## PrIrBr (P-3m1), orbitals: Br Ir Pr
r2SCAN+rVV10 results
share of Br p in the states at a free layer's Fermi level: 5 %
share of Ir s in the states at a free layer's Fermi level: 0.00 %
share of Ir d in the states at a free layer's Fermi level: 64 %
share of Pr s in the states at a free layer's Fermi level: 7 %
share of Pr d in the states at a free layer's Fermi level: 20 %